SevenNet-l3i5 (machine-learned potential) predicts that RuPt2 (P-3m1) has a V/N of 15.1 Å^3/atom. r²SCAN predicts that ordered Ta1.5Nb1.5Si2 (Amm2, no. 38) has a V/N of 15.8 Å^3/atom. r²SCAN gives Ba3WO6 (R-3, no. 148) a V/N of 18.5 Å^3/atom. GGA-PBE predicts that ordered SrZr0.5Ti0.5O3 (Pmm2, no. 25) has a V/N of 13.6 Å^3/atom. GGA-PBE predicts that Co4Ni3Cu (Pmmm, no. 47) (4 GPa) has a V/N of 10.8 Å^3/atom. PET-OMat-S (machine-learned potential) gives ZrScAuGa (F-43m, no. 216) a V/N of 19.7 Å^3/atom. GGA-PBE predicts that TaRhCo2 (P4/mmm) (+1.5% biaxial strain in the (100) plane) has a V/N of 13.2 Å^3/atom. MACE-MPA-0 (machine-learned potential) predicts that NaMgHBr2 (Pmmm) has a V/N of 21.5 Å^3/atom. GGA-PBE predicts that Hf3Ti2NbN6 (Amm2) has a V/N of 10.9 Å^3/atom. PET-OMAD-S (machine-learned potential) gives ordered Ga0.5In0.5P0.5Sb0.5 (Pmm2, no. 25) (-2% biaxial strain parallel to (001)) a V/N of 26.3 Å^3/atom. rigid-ion Morse (force field) gives Ba2SrTi3O9 (Cmmm) (at 10 GPa) a V/N of 11.9 Å^3/atom. Tersoff (force field) gives ordered Ge0.4Si0.6 (C2/m, no. 12) (+2.4% biaxial strain parallel to (001)) a V/N of 21.6 Å^3/atom.